Compound; Space group; System; Functional; Remark; Result
rutile titanium dioxide; -; substitutional Os on the Ti site, charge 0, spin 1, about D2h symmetry, nucleus: O with 3 Ti at 1.95 to 1.97 Å, 4.08 Å from the atom with the most spin, mean of 8 alike; r2SCAN on HSE06 geometries; in a test radical the isotropic part was over 25% off the all-electron value; "isotropic ¹⁷O hyperfine coupling a -0.36 MHz; axial ¹⁷O hyperfine coupling b (A∥ = a + 2b) -0.31 MHz"
amorphous gallium-zinc oxide (1:1 Ga:Zn); -; "13 O atoms (those within 4 Å of the defect) at interstitial H (charge -1; as H on metal; nearest metals Zn at 1.7 Å, Zn at 1.7 Å, Ga at 2.6 Å, Ga at 3.0 Å and Zn at 3.4 Å)"; r2SCAN; "not checked against measurements; a learned potential made the glass; the structure isn't a minimum in HSE06; usually not the lowest form at this charge; without the cell's charged background, about 0.2 eV higher per unit of positive charge"; mean initial-state O 1s binding-energy shift (relative to the same atoms without the defect) -0.04 eV
zinc-blende CdTe; F-43m; P migration by the vacancy mechanism, path: the lowest for long-range travel, on Te's site, paired with a vacancy of Te, charge +1; HSE06; not checked against measurements; "lowest principal value of the saddle's elastic dipole less the ground state's orientation average (positive if it expands the crystal) -10.5 eV; middle principal value of the saddle's elastic dipole less the ground state's orientation average (positive if it expands the crystal) -9.0 eV; highest principal value of the saddle's elastic dipole less the ground state's orientation average (positive if it expands the crystal) -0.8 eV"
hydroxylated (0001) surface of hexagonal La2O3 with 10.0 OH groups per square nanometer; -; "band of the bend of OH bonded to Hf and two La (the 4th highest in wavenumber of 4 such; one mode per cell) at the reacting site before the step O-HfCl3* + H2O → O-HfCl2(OH)* + HCl (earlier: HfCl4 binds at O-H and loses Cl as HCl), 1.2 nm² cell"; PBEsol; "not checked against measurements; one of several forms of this termination; less sure, as it couples to atoms that were held"; infrared intensity (per cell, field normal to the surface) 6.3 km/mol
amorphous Ga-Zn oxide (Ga:Zn = 5:1); -; O atom (bonded to 3 Ga at 1.87 to 1.98 Å), defect-free, quenched sample 7; r2SCAN with semicore states; "such values missed their lab check; a learned potential made the glass"; quadrupole coupling C_Q of ¹⁷O 4.43 MHz
MgZn3Se4; P-43m; Cr on Mg's site, an ordered alloy; r2SCAN with HSE06 band edges; "less sure for a partly filled d or f shell; a charge may not be stable; the host's gap may be too narrow; this method missed its lab check"; "transition level above valence band (+2/+1) 0.28 eV; transition level below conduction band (+2/+1) 2.36 eV"
HF attack on a Zr(OH)2F-OZr(OH)3 cluster representing ZrO2 with Zr–O bond rupture in aqueous medium; -; 3 further explicit waters, etchant at 1 mol/L, a path on which the metal first binds the new group; ωB97M-V/C-PCM//B3LYP-D4; "this method missed its lab check; the change with temperature is unreliable; the metal has fewer neighbors than in many solids, so may react far more easily than its film; the metal may hold too few waters; ωB97M-V's barriers on metals are below measured ones; forms with a further bridge, which can be much lower, were left out"; log10 of the Eyring rate per bond in s⁻¹ (80 °C, 1 mol/L of etchant) 3.1
tetragonal strontium titanate; -; substitutional Cu on the Ti site, net spin 0 μB at charge +1 and 1 μB at charge 0; HSE06 + one-dimensional multiphonon theory; "a lower electronic state was found; depends on the cell's size; may include a distortion of the host itself; other routes probably dominate; such values missed their lab check badly, and real capture can be far faster"; "direct multiphonon capture cross-section at 300 K (electron capture at charge +1) 5e-21 cm²; direct multiphonon capture cross-section at 150 K (electron capture at charge +1) 9.4e-22 cm²; direct multiphonon capture cross-section at 450 K (electron capture at charge +1) 2.2e-20 cm²; direct multiphonon capture coefficient at 300 K (electron capture at charge +1) 5.7e-14 cm³/s; activation energy of the capture cross-section near 300 K (electron capture at charge +1) 0.09 eV"
Hf2Si2O5N2 in non-crystalline form; -; reaction Hf-O + H2 → Hf-H + H-O of one molecule with one Hf-O bond, at one 2.33 Å bond picked as typical, with the attacked Hf bonded to 5 O and 2 N, and the leaving O to 1 Si and 2 Hf at angles of 87° and 108° to the bond, with the molecule beside it, before it reacts; r2SCAN+rVV10; a learned potential made the glass; "Bader charge of the attacked Hf 2.58 e; Bader charge of the leaving O -1.49 e; Bader charge of the molecule's attacking H 0.06 e; Bader charge of the transferred H -0.04 e"
Al2SiO5 in non-crystalline form; -; reaction Si-O + HCl → Si-Cl + H-O of one molecule with one Si-O bond, at one 1.59 Å bond picked as typical, with the attacked Si bonded to 4 O, and the leaving O to 1 Si and 1 Al at an angle of 143° to the bond; r2SCAN+rVV10; "a learned potential made the glass; the molecule splits at another bond first"; zero-point correction to the reaction energy (from the free gas and the empty glass) 0.15 eV
S at the Σ3 (111)[1-10] symmetric tilt grain boundary in bcc W; -; interstitial, 1.44 solute atoms per nm²; PBEsol+SOC + Landauer transport; "the same calculation in r2SCAN missed its lab check on pure metals' clean boundaries; may not be converged"; "specific resistance added to the clean boundary's -0.16 fΩ m²; specific resistance 1.29 fΩ m²; mean electron reflection probability 50.4 %; Landauer conductance per area 0.3918 ×10¹⁵ S/m²"
gaseous Ru(allyl)I; -; name: (allyl)iodoruthenium; G0W0@ωB97X-D3(BJ)//ωB97X-D3(BJ); not checked against measurements; "binding energy of occupied level 19 (counted from the highest, with levels of like energy grouped) 15.7 eV; binding energy of occupied level 20 (counted from the highest, with levels of like energy grouped) 17.3 eV; binding energy of occupied level 21 (counted from the highest, with levels of like energy grouped) 19.6 eV; binding energy of occupied level 22 (counted from the highest, with levels of like energy grouped) 19.7 eV; binding energy of occupied level 23 (counted from the highest, with levels of like energy grouped) 22.7 eV; binding energy of occupied level 24 (counted from the highest, with levels of like energy grouped) 26.1 eV"
migration of the Cl atom deeper into Al3Ta at its Al-terminated (110) surface; -; 1.4 Cl atoms/nm², from its most stable site on the surface to that 2.15 to 5 Å deep; RPBE on rescaled rev-vdW-DF2 geometries; "not checked against measurements; the saddle leads to a state with a displaced host atom"; overall barrier (without zero-point energy) 7.16 eV
the reactant complex of the gas-phase ligand exchange TaH(CH3)2Cl2 + BH3 → TaH2(CH3)Cl2 + BH2CH3; -; singlet; PW6B95-D3(BJ)//ωB97X-D3(BJ); not checked against measurements; enthalpy at 298 K relative to the separated reactants -155.4 kJ/mol
titanium disilicide; #63; Cl trapped at a vacancy of Ti, Cl next to 8 Si; r2SCAN+rVV10 on rescaled r2SCAN geometries; not checked against measurements; "binding energy of interstitial Cl to the vacancy (positive if they attract, without zero-point energy) 2.98 eV; binding energy of interstitial Cl to the vacancy (positive if they attract, with zero-point energy from r2SCAN) 3.01 eV"
hydroxylated monoclinic ZrO2 (-111) facet with 4.5 μ-OH groups per nm²; -; intact adsorbed BuPO3H2, coverage 0.75 per nm²; r2SCAN on r2SCAN+rVV10 geometries; at best metastable, as a reacted form is lower; shift of the vacuum level by the adsorbate (relative to the adsorbate-free surface) -0.18 eV